First-principles data

formula & symmetry & case & method & remark & step energy ratio β/β_[001] (per unit length) & E$_{step}$ per unit length (extrapolated to L → ∞ from terrace widths L = 6.7–14.7 Å) [meV/Å] \\
\hline
Ta & Im$\bar{3}$m & [1$\bar{1}$1] step on the (110) surface, single-layer height, without reconstruction & r²SCAN+rVV10 on rescaled PBEsol geometries & this method missed its lab check; run without spin, though a magnetic state lies lower & 1.39 & 187.5 \\